* Ge, P$_{\mathrm{Ge}}$–V$_{\mathrm{Ge}}$ pair, M$_{tot}$ = 1 μ_B at q = -2, M$_{tot}$ = 0 μ_B at q = -3: HISS (remark: this method missed its lab check) E(-2/-3) - E$_{VBM}$ 0.82 eV, E$_{CBM}$ - E(-2/-3) 0.25 eV
* single Si atom on free-standing 1L h-BN with a four-atom vacancy of one N plus its three first neighbours, at its landing site: rev-vdW-DF2 on r2SCAN+rVV10 geometries (remark: bonds of the sheet break open) magnitude of the largest atomic moment opposing the main one, in its PAW sphere 0.52 μ_B, largest on-site moment in the PAW sphere, magnitude 0.52 μ_B
* Ir(111), with a quarter layer of O in fcc hollows (2×2), band of the rock of CH3 bonded to Pt (mixed with the bend of CH bonded to two C and Pt; 6 modes per cell) at the reacting site after the step Pt(MeCp)Me3 → C9H15Pt* + H* (Pt(MeCp)Me3 dissociates at a C-H bond of the ring's methyl), 1.0 nm² cell: rev-vdW-DF2 (remark: such values missed their lab check in r2SCAN+rVV10; the product may have lower forms) harmonic band position averaged over modes with intensities as weights 847 cm⁻¹
* aqueous cleavage of the Si-Si bond of SiF-Si at a corner of a ten-atom cage cut from silicon and capped with H, as on a (111) face (a cluster model of silicon) by HF with H3O⁺, with 3 extra water molecules treated explicitly, 1 mol L⁻¹ preassembled etchant, via an associative pathway: PBE0-D3(BJ)/SMD//B3LYP-D4 (remark: this method missed its lab check) ΔG$_{RC}$ relative to isolated reactants (T = 25 °C) 27.6 kJ/mol, Gibbs free energy difference ΔG at 25 °C of transition state 1 (Si-F formation accompanied by H transfer) with respect to the sum of the isolated reactants 85.2 kJ/mol, free energy of the adduct intermediate relative to the isolated reactants at 25 °C 82.0 kJ/mol, G$_{rel}$(TS2) for Si-Si scission and H transfer (T = 25 °C, isolated reactants = 0) 131.1 kJ/mol, relative free energy of the product complex (PC) at 25 °C, with the sum of the isolated reactants set to zero -33.3 kJ/mol
* a-InGaZnO (In:Ga:Zn = 4:1:1), O atom (bonded to 3 In; 3.15 Å from the defect) at an O vacancy (charge +2; the missing O was bonded to 4 In; nearest metals In at 2.0 Å, In at 2.6 Å, In at 2.6 Å, In at 2.7 Å and In at 3.6 Å): DFT (r2SCAN) (remark: such values missed their lab check; a learned potential made the glass; includes a lasting rearrangement of the glass) ¹⁷O NMR quadrupolar coupling parameter C_Q 5.18 MHz, quadrupolar asymmetry parameter η$_{Q}$ 0.43
* gas-phase oxidative addition of CH$_{4}$ to the acetylacetonate complex Rh(C$_{2}$H$_{4}$)$_{2}$(acac), yielding RhH(C$_{2}$H$_{4}$)$_{2}$(acac)(CH$_{3}$), acac: acetylacetonate: PW6B95-D3(BJ)//ωB97X-D3(BJ) (remark: the same calculation in ωB97M-V missed its lab check on transition metals' reaction enthalpies; a species has a lower, rearranged form) molar reaction enthalpy Δ$_{r}$H at T = 298 K 120.3 kJ/mol
* clean (110) surface of GaP, reaction Zn (adatom) + Ga (top layer) → Zn (top layer) + Ga (adatom) (an adatom's exchange into the top layer), surface supercell of 1.25 nm²: r2SCAN+rVV10 (remark: not checked against measurements) reverse activation energy 1.42 eV
* wurtzite AlN (P63mc), Zn on Al's site next to a vacancy of Al, charge -1, spin 3/2, about Cs symmetry, nucleus: Zn with 4 N at 1.97 to 2.03 Å, part of the defect, 1.97 Å from the atom with the most spin: PBEsol on HSE06 geometries eQV_zz/h (⁶⁷Zn) -3.74 MHz, spin density integrated over the atom's Voronoi cell 0.032 electrons